First-principles data

CaAgAsO4 (No. 63), Mo-on-As substitution (Mo_As), 1/4 substitution | optPBE-vdW (remark: doubtful) | total magnetization of the cell 0.468 Bohr magnetons | highest spin moment of any atom 0.334 Bohr magnetons
InGaSe2 (No. 187), Pb-on-Ga substitution (Pb_Ga) (next to 1 In and 3 Se), 1/12 substitution | r2SCAN+rVV10 (remark: doubtful) | total magnetization of the cell 0.339 Bohr magnetons | highest spin moment of any atom 0.039 Bohr magnetons
CaPd3S4 (No. 223), N-on-S substitution (N_S), 1/16 substitution | CAM-B3LYP | total magnetization of the cell 1 Bohr magnetons | highest spin moment of any atom 0.777 Bohr magnetons
ZnP2 (zinc diphosphide) (No. 33), Sn-on-P substitution (Sn_P) (site 1 of 2), 1/16 substitution | PBEsol (remark: doubtful) | total magnetization of the cell 0.090 Bohr magnetons | highest spin moment of any atom 0.013 Bohr magnetons
BeV2O6 (No. 5), neutral interstitial vanadium, 36-atom host supercell | SCAN+rVV10 | total magnetization of the cell 5.001 Bohr magnetons
MgCu2SiSe4 (No. 31), Fe-on-Mg substitution (Fe_Mg), 1/8 substitution | r²SCAN | total magnetization of the cell 4 Bohr magnetons | highest spin moment of any atom 3.372 Bohr magnetons
UIr2 (Fd-3m), Zr substituting for U, 1 in 8 | r²SCAN (remark: doubtful) | total magnetization of the cell 13.05 Bohr magnetons
Cr2Ti3Hf2N7 (No. 160), C-on-N substitution (C_N) (site 2 of 7), 4.76% C substitution | HSE06 | total magnetization of the cell 14.13 Bohr magnetons | highest spin moment of any atom 2.427 Bohr magnetons
HfTiZn2 (No. 123), neutral Ti on the Zn site (Ti_Zn), 32-atom host supercell | LDA (remark: doubtful: the moment doesn't fit the electron count, so bands are partly filled on this k-mesh) | total magnetization of the cell 1.456 Bohr magnetons | highest spin moment of any atom 0.869 Bohr magnetons
Pd2OCl2 (palladium(II) oxychloride) (No. 141), N-on-O substitution (N_O), 25% N substitution | r²SCAN | total magnetization of the cell 0.986 Bohr magnetons | highest spin moment of any atom 0.113 Bohr magnetons
cubic Ba2O6SbTb (Fm-3m), indium dopant on a terbium site, 1 of 4 replaced | PBEsol+SOC (remark: doubtful) | total magnetization of the cell 17.87 Bohr magnetons | highest spin moment of any atom 5.731 Bohr magnetons | magnitude of the largest atomic orbital magnetic moment 1.166 Bohr magnetons
TlBr2I (No. 12), Se-on-Br substitution (Se_Br), 1/16 substitution | rVV10 | total magnetization of the cell 1 Bohr magnetons | highest spin moment of any atom 0.380 Bohr magnetons
cubic zirconium vanadate (No. 205), Ru-on-vanadium substitution (Ru_V), 1/8 substitution | r2SCAN+rVV10 | total magnetization of the cell 1 Bohr magnetons | highest spin moment of any atom 0.471 Bohr magnetons
alpha-lithium antimonide, Hg-on-Li substitution (Hg_Li) (9-fold site), 4.17% Hg substitution | r²SCAN (remark: doubtful: the moment doesn't fit the electron count, so bands are partly filled on this k-mesh) | total magnetization of the cell 0.630 Bohr magnetons | highest spin moment of any atom 0.085 Bohr magnetons
Mn3Ru3ZnP4 (No. 187), Se-on-P substitution (Se_P) (9-fold site), 1/12 substitution | HSE12s | total magnetization of the cell 37.38 Bohr magnetons | highest spin moment of any atom 4.098 Bohr magnetons
2H-molybdenum ditelluride (No. 194), Ge-on-Mo substitution (Ge_Mo), 1/8 substitution | r2SCAN+rVV10 (remark: doubtful: the moment doesn't fit the electron count, so bands are partly filled on this k-mesh) | total magnetization of the cell 1.248 Bohr magnetons | highest spin moment of any atom 0.372 Bohr magnetons